{"formula": "Si(111) surface with all other sites capped by H", "case": "gain peak (mostly the symmetric B-H stretch of BH2 bonded to Si) in the infrared difference spectrum (after less before, reacting groups only, field normal to the surface, 20 cm-1 line width) of the step BH3(g) → BH2* + H* (at two neighbouring top atoms (bare Si and bare Si)), computational cell 1.2 nm² in area", "xc": "r2SCAN+rVV10", "remark": "not checked against measurements; the product may have lower forms", "per-cell gain in infrared absorption intensity, given as that of one equally tall line [km/mol]": 28}